[harmonic transition-state theory on optB88-vdW//rev-vdW-DF2] Mo(CO)5* dissociation to Mo(CO)4* and CO* on the silicon-terminated hexagonal MoSi2(10-11) surface (remark: the same calculation in rev-vdW-DF2 missed its lab check on barriers): log10 k_b (s⁻¹ per site, unit coverages) at 300 °C = 3.6